{"formula": "H-transfer step from adsorbed BHF₂ to the Mo(321) surface, BHF₂* → BF₂* + H*", "xc": "rev-vdW-DF2", "B-H distance in the transition state (breaking bond) [Å]": 1.77, "magnitude of the transition state's imaginary frequency (rigid slab) [cm-1]": 699, "net Bader charge on the adsorbate in the transition state [e]": -0.75, "zero-point correction to the forward barrier [eV]": -0.08}